Simulation summary

compound, space group, functional, volume [Å³ per atom]
ZnBe3Se4, I-42m, r2SCAN, 18.5
PtAu18Al18S35, P3m1, B3LYP, 20.4